* elementary step P(CH$_{3}$)$_{2}$* → PCH$_{3}$* + CH$_{3}$* over Al/Cu-terminated η2-CuAl(001) with lattice axes ordered b < c < a: optB88-vdW//rev-vdW-DF2 (remark: the same calculation in rev-vdW-DF2 missed its lab check) E$_{TS}$ − E$_{IS}$, with the adsorbed reactant as initial state 1.83 eV
* decomposition of surface-bound CH$_{2}$CHCHCH$_{2}$ to surface-bound CH$_{2}$CHCCH$_{2}$ and H on Rh(211) with 5.6 coadsorbed O atoms per nm², slab cell with a surface area of 1.07 nm²: r2SCAN+rVV10//rev-vdW-DF2 (remark: the same calculation in rev-vdW-DF2 missed its lab check on clean surfaces' barriers; the layer rearranges into a higher form than its reference, and a lower one may exist; the search may have missed a lower arrangement of the layer; the slab's lower magnetic state isn't used) E$_{TS}$ − E$_{IS}$, with the adsorbed reactant as initial state 1.17 eV, reverse activation barrier from the separately adsorbed products 0.63 eV, E$_{TS}$(covered) − E$_{TS}$(clean), both relative to the gas phase 0.84 eV
* reaction CH3OH* → CH3* + OH* on Ru(0001) precovered with 1.3 dmbd per nm², 1.59 nm² cell, dmbd: 2,3-dimethylbutadiene: rev-vdW-DF2 (remark: this method missed its lab check on clean surfaces' barriers; only an estimate, as no saddle converged) E$_{TS}$ − E$_{IS}$, with the adsorbed reactant as initial state 1.22 eV, reverse activation barrier from the separately adsorbed products 2.07 eV, TS energy vs. gas-phase reactant 0.58 eV
* SiH$_{2}$Cl$_{2}$(ad) → SiHCl$_{2}$(ad) + H(ad) on RuSi(110) (CsCl prototype, Ru/Si-terminated) with TMM precoverage 2.1 nm⁻², 0.97 nm² cell, tmm: trimethylenemethane: rev-vdW-DF2 (remark: this method missed its lab check on clean surfaces' barriers; the surface itself rearranges; the layer rearranges into a higher form than its reference, and a lower one may exist; an adsorbed state may be short-lived; it may split as it lands) E$_{TS}$ − E$_{IS}$, with the adsorbed reactant as initial state 0.23 eV
* Mo(C₆H₆)(CO)₃* dissociation into Mo(CO)₃* and C₆H₆* on Mo(110) with 9.1 preadsorbed CO per nm², 1.75 nm² of surface per periodic cell: RPBE//rev-vdW-DF2 (remark: only an estimate, as no saddle converged) E$_{TS}$ − E$_{IS}$, with the adsorbed reactant as initial state 6.12 eV, TS energy vs. gas-phase reactant 5.04 eV
* reaction Al(N(CH3)2)3* → Al(N(CH3)2)2* + N(CH3)2* on Al-terminated θ-CuAl2(001) precovered with 1.1 iPr-amd per nm², 1.83 nm² cell, iPr-amd: N,N'-diisopropylacetamidinate: RPBE//rev-vdW-DF2 (remark: the surface itself rearranges) E$_{TS}$ − E$_{IS}$, with the adsorbed reactant as initial state 0.99 eV
* the reaction CHCHCCHCH* → CHCHCCHC* + H* on Si-terminated HfSi(210) (axes b < c < a): rev-vdW-DF2 (remark: this method missed its lab check) E$_{TS}$ − E$_{IS}$, with the adsorbed reactant as initial state 0.97 eV
* AlHF$_{2}$_ads → AlF$_{2}$_ads + H_ads on aluminum-terminated Ni$_{2}$Al$_{3}$(10-11): rev-vdW-DF2 (remark: this method missed its lab check) E$_{TS}$ − E$_{IS}$, with the adsorbed reactant as initial state 0.48 eV, TS energy vs. gas-phase reactant -1.86 eV